Task: estimate the PBEsol ΔSCF on r²SCAN+rVV10 geometries result for an N atom (bonded to 2 C and Hf; one of 2 alike) of intact adsorbed Hf(NMe2)4 on Ru(0001) surface with a 1/4 ML p(2×2) oxygen adlayer in hcp hollow sites (coverage 0.99 × 10¹⁴ cm⁻²) (remark: its lab check passed, but had no case like this).
Answer: N 1s binding energy (referenced to the Fermi level, calibrated to one measured line) 397.75 eV

Q: What does PBEsol ΔSCF on r²SCAN+rVV10 geometries give for an N atom (in C6H18HfN3; bonded to 2 C and Hf) of the adsorbed product of the step Hf(NMe2)4 → Hf(NMe2)3* + NMe2* on clean (10-10) surface of GaN (coverage 1.01 × 10¹⁴ cm⁻²) (remark: its lab check passed, but had no case like this; the product may have lower forms)?
A: The N 1s XPS peak position on a binding-energy scale zeroed at the adsorbate-free surface's vacuum level and calibrated with one measured line is 403.48 eV and the ΔBE(N 1s) vs. the substrate peak is 1.40 eV.

Task: estimate the r²SCAN ΔSCF on r²SCAN+rVV10 geometries result for an N atom (in C6H16N, which has no bond to the surface; bonded to H and 3 C; donating an H bond to O) of reacted NEt3 (turned into C6H16N (with H from the slab, with no bond to the surface)) on amorphous SiO2 with 4.1 OH groups/nm² (coverage 0.69 × 10¹⁴ cm⁻²) (remark: its lab check passed, but had no case like this; one small patch, and a learned potential made the glass; the surface is metastable, as it has a lower form; other products may be lower).
Answer: N 1s XPS peak position on a binding-energy scale zeroed at the adsorbate-free surface's vacuum level and calibrated with one measured line 406.91 eV

Q: What does r²SCAN ΔSCF on r²SCAN+rVV10 geometries give for an N atom (in C6H18HfN3; bonded to 2 C and Hf; one of 3 alike) of the adsorbed product of the step O-H* + Hf(NMe2)4 → O-Hf(NMe2)3* + HNMe2 on AlN(10-10) surface with every topmost Al capped by one OH and every topmost N by one H (coverage 1.08 × 10¹⁴ cm⁻²) (remark: its lab check passed, but had no case like this; the surface is metastable, as it has a lower form; the product may have lower forms)?
A: The N 1s XPS peak position on a binding-energy scale zeroed at the adsorbate-free surface's vacuum level and calibrated with one measured line is 401.86 eV, the ΔBE(N 1s) vs. the substrate peak is 0.07 eV, the initial-state N 1s chemical shift referenced to the substrate signal is -0.50 eV and the final-state (screening) contribution to the N 1s binding energy shift from the substrate line is 0.57 eV.

Task: estimate the PBEsol ΔSCF on r²SCAN+rVV10 geometries result for a surface N atom (bonded to 2 Si, and to Ga of the adsorbate; 1.4 Å below the adsorbate-free surface's top heavy atom) beside the adsorbed product of the step N-GaMe2* + NH3 → N-GaMe(NH2)* + CH4 (earlier: GaMe3 binds at N-H and loses Me as CH4) on β-Si3N4(0001) (6.0 NH2/nm², 6.0 NH/nm²) (coverage 0.67 × 10¹⁴ cm⁻²) (remark: its lab check passed, but had no case like this; the product may have lower forms).
Answer: N 1s XPS peak position on a binding-energy scale zeroed at the adsorbate-free surface's vacuum level and calibrated with one measured line 400.33 eV and ΔBE(N 1s) vs. the substrate peak -0.22 eV

Q: What does RPBE ΔSCF on r²SCAN+rVV10 geometries give for an N atom (bonded to 2 H, and to 2 Mo of the surface) of intact adsorbed NH2 on O-covered Mo(110) (0.50 ML, threefold sites, 2×1) (coverage 0.89 × 10¹⁴ cm⁻²)?
A: The N 1s binding energy (referenced to the Fermi level, calibrated to one measured line) is 398.08 eV.

Task: estimate the HSE06 ΔSCF on r²SCAN+rVV10 geometries result for an N atom (in H8NSi3; bonded to 3 Si) of reacted trisilylamine (split into H8NSi3 (on O) and H (on Ga)) on amorphous InGaZnO4 with 6.9 OH groups/nm² (coverage 0.86 × 10¹⁴ cm⁻²) (remark: its lab check passed, but had no case like this; one small patch, and a learned potential made the glass; the surface is metastable, as it has a lower form; other products may be lower).
Answer: N 1s XPS peak position on a binding-energy scale zeroed at the adsorbate-free surface's vacuum level and calibrated with one measured line 402.69 eV

Q: What does PBEsol ΔSCF on r²SCAN geometries give for an N atom (bonded to 1 Al at 2.06 Å and 5 Ta at 2.21 to 2.35 Å; in the electrode's outer plane) in a stack of metal-insulator-metal stack (amorphous Al2O3, TaN(001) electrodes) (remark: atoms' shifts narrowly missed their lab check; one small model of the interface; the stack has a lower, rebuilt form)?
A: The N 1s binding energy relative to the Fermi level, calibrated to one measured line is 398.07 eV, the N 1s binding energy shift relative to the average peak position in the electrode interior is -0.20 eV, the N 1s BE shift due to initial-state effects, relative to the average BE inside the electrode is -0.27 eV and the final-state term of ΔE_B(N 1s) relative to the mean E_B in the electrode interior is 0.07 eV.

Task: estimate the PBEsol ΔSCF on r²SCAN+rVV10 geometries result for an N atom (in C7H12HfNO; bonded to 2 C and Hf, and to Hf of the surface) of the adsorbed product of the step O-Hf(C5H5)(NMe2)2* + H2O → O-Hf(C5H5)(NMe2)(OH)* + HNMe2 (earlier: HfCp(NMe2)3 binds at O-H and loses NMe2 as HNMe2) on hydroxyl-covered monoclinic HfO2(-111) with OH densities of 2.3 nm⁻² (terminal) and 2.3 nm⁻² (bridging) (coverage 0.76 × 10¹⁴ cm⁻²) (remark: its lab check passed, but had no case like this; the product may have lower forms).
Answer: N 1s XPS peak position on a binding-energy scale zeroed at the adsorbate-free surface's vacuum level and calibrated with one measured line 403.27 eV

Task: estimate the PBEsol ΔSCF on r²SCAN+rVV10 geometries result for an N atom (bonded to 2 C and Si, and to Zr of the surface) of intact adsorbed SiMe3(NMe2) on bare monoclinic ZrO2(-111) (coverage 0.75 per nm²) (remark: its lab check passed, but had no case like this).
Answer: N 1s XPS peak position on a binding-energy scale zeroed at the adsorbate-free surface's vacuum level and calibrated with one measured line 404.34 eV

Q: What does r²SCAN ΔSCF on r²SCAN+rVV10 geometries give for an N atom (in C8H24N4Ta; bonded to 2 C and Ta; N-C 1.45 Å, N-Ta 2.04 Å) of reacted Ta(NMe2)5 (split into C8H24N4Ta (on Al and Ru), C2H5N (on Al and Ru) and H (on Ru)) on bare RuAl(110) (coverage 1.00 per nm²) (remark: its lab check passed, but had no case like this; other products may be lower; the hole is probably overscreened in this small cell; a charge-transfer final state, so the main line may lie higher)?
A: The N 1s binding energy (referenced to the Fermi level, calibrated to one measured line) is 398.29 eV.

Q: What does RPBE ΔSCF on r²SCAN+rVV10 geometries give for a surface N atom (bonded to H and 4 Ta; 0.3 Å above the adsorbate-free surface's top heavy atom) beside reacted HCOOH (split into CHO2 (on Ta) and H (on N)) on bare cubic TaN(100), distorted (coverage 0.65 per nm²) (remark: its lab check passed, but had no case like this; the thin slab distorts; the surface is metastable, as it has a lower form; the slab is probably too thin, so it may be 0.4 eV off; other products may be lower)?
A: The N 1s binding energy (referenced to the Fermi level, calibrated to one measured line) is 398.57 eV and the ΔBE(N 1s) vs. the substrate peak is 0.12 eV.